When the (111) facet of L12 PbPt3 (Pm-3m, #221) is calculated with PET-MAD (on structures that it relaxed, not DFT), the activation energy for dissociative chemisorption of H2S(g) (ML potential energies and geometries) is 0.00 eV and the MLIP activation barrier Ea for dissociation of adsorbed H2S at MLIP-optimized geometries is 0.03 eV.